β-V2Cu2O7
functional: DFT (r2SCAN)
modulus of rigidity (G): 30 GPa
elastic modulus (E): 81 GPa